[r2SCAN+rVV10] perovskite CaTiO3:K,Ta with 1 K_Ca and 1 Ta_Ti per 8 formula units, single quasi-random supercell, zero stress (remark: not checked against measurements; the perovskite cell's tilts and polarity may come from its cation order): E − 0.875 E(perovskite CaTiO3) − 0.125 E(perovskite KTaO3) = 84.7 meV per formula unit